DFT results

HSE06 run on triclinic Lu₃In₃Te₂Se₄ (P1) finished: energy relative to the composition-weighted average of LuInSe₂ and LuInTe₂ in their R3m forms = 2.985 meV/atom